Computed values

| Formula | Symmetry | System | Method | Remark | Result |
|---|---|---|---|---|---|
| Cu3Au-type CdPt3 | - | - | DFT (LDA) | - | lowest optical phonon at the zone centre (negative if imaginary) 117.7 cm⁻¹ |
| TaYO4 | Cmc2_1, #36 | - | DFT-PBEsol | - | lowest optical phonon at the zone centre (negative if imaginary) 68.95 cm⁻¹; mean electronic relative permittivity 4.833; long-wavelength refractive index (mean over directions) 2.198 |
| PtZrGe | P-6m2, #187 | - | PET-OMat-S (machine-learned potential) | - | lowest optical phonon at the zone centre (negative if imaginary) 88.67 cm⁻¹ |
| EuAgMgCa | F-43m, #216 | - | SOGGA | not the ground state | lowest optical phonon at the zone centre (negative if imaginary) 65.67 cm⁻¹ |
| Cu2CoBaO4 | P4/mmm, #123 | at the lattice parameters of SrCoCu2O4 | DFT (r2SCAN) | doubtful: the run may have ended in a false, metastable or unconverged electronic or spin state | lowest optical phonon at the zone centre (negative if imaginary) -271.3 cm⁻¹ |
| TaAu2 | P6/mmm | - | PET-OMAD-S (machine-learned potential) | - | lowest optical phonon at the zone centre (negative if imaginary) 44.64 cm⁻¹ |
| Zr2Si3C5 | Imm2 | - | DFT (r2SCAN) | - | lowest optical phonon at the zone centre (negative if imaginary) 144.8 cm⁻¹ |
| Cu4ScMg | F-43m, #216 | uniaxial [111] strain of +2%, laterally clamped | DFT (r2SCAN) | - | lowest optical phonon at the zone centre (negative if imaginary) 116.2 cm⁻¹ |
| ScLiK2I2Br4 | I4/m, #87 | (110) plane strained biaxially by -0.75% | DFT (r2SCAN) | - | lowest optical phonon at the zone centre (negative if imaginary) 14.27 cm⁻¹; mean electronic relative permittivity 3.488; long-wavelength refractive index (mean over directions) 1.868 |
| ZnBe3S2Se2 | R3m, #160 | (0001) plane strained biaxially by -4.5% | DFT (r2SCAN) | - | lowest optical phonon at the zone centre (negative if imaginary) 60.11 cm⁻¹; mean electronic relative permittivity 5.616; long-wavelength refractive index (mean over directions) 2.370; birefringence (extraordinary less ordinary index) 0.069 |
| CdHgZn2Te4 | I-4 | - | DFT (LDA) | - | lowest optical phonon at the zone centre (negative if imaginary) 35.03 cm⁻¹ |
| Zn3Hg3Se4Te2 | Cm, #8 | - | DFT (r2SCAN) | - | lowest optical phonon at the zone centre (negative if imaginary) 17.70 cm⁻¹ |
| MgTi2 | Cmcm, #63 | at the lattice parameters of Ti2In | PET-MAD-S 1.6 (machine-learned potential) | - | lowest optical phonon at the zone centre (negative if imaginary) 69.73 cm⁻¹ |
| Pt5Rh | Cmmm, #65 | (010) plane strained biaxially by +1.5% | DFT (r2SCAN) | - | lowest optical phonon at the zone centre (negative if imaginary) 105.0 cm⁻¹ |
| Sn5S4Te | R-3m, #166 | - | DFT-PBEsol | - | lowest optical phonon at the zone centre (negative if imaginary) 10.39 cm⁻¹ |
| Al2GaIn2N5 | I-4m2, #119 | - | DFT (r2SCAN) | - | lowest optical phonon at the zone centre (negative if imaginary) 91.37 cm⁻¹; mean lattice thermal conductivity at 300 K 74.68 W/(m K); lattice thermal conductivity across the c axis at 300 K 93.08 W/(m K); mean lattice thermal conductivity at 300 K with a single isotope of each element 77.19 W/(m K) |
| RuV2Ti | F-43m, #216 | - | hybrid DFT (HSE06) | - | lowest optical phonon at the zone centre (negative if imaginary) 211.8 cm⁻¹ |
| CaMn2P2 | P21/m | - | DFT-PBEsol | doubtful | lowest optical phonon at the zone centre (negative if imaginary) 132.4 cm⁻¹ |
| AlGa4Sb4As | I-4m2, #119 | - | DFT-PBEsol | - | lowest optical phonon at the zone centre (negative if imaginary) 44.31 cm⁻¹ |
| La3Sn | I4/mmm | - | DFT-PBEsol | - | lowest optical phonon at the zone centre (negative if imaginary) 64.25 cm⁻¹; resistivity from phonons at 300 K (in the basal plane) 70.49 μΩ cm; resistivity from phonons at 300 K (along c) 76.48 μΩ cm; electron-phonon coupling constant λ 1.235; electrons' mean free path at 300 K 1.725 nm |
| KIrS2 | P-3m1 | - | DFT (LDA) | - | lowest optical phonon at the zone centre (negative if imaginary) 108.5 cm⁻¹ |
| Ag2PdY3 | P4/mmm, #123 | under an applied pressure of 1 GPa | hybrid DFT (HSE06) | - | lowest optical phonon at the zone centre (negative if imaginary) 57.29 cm⁻¹ |
| LiCs2Sb | F-43m, #216 | - | optB88-vdW | - | lowest optical phonon at the zone centre (negative if imaginary) 63.72 cm⁻¹ |
| AsNS2F6 | C2/m, #12 | under an applied pressure of 0.5 GPa | r²SCAN+D3(BJ) | - | lowest optical phonon at the zone centre (negative if imaginary) 61.98 cm⁻¹ |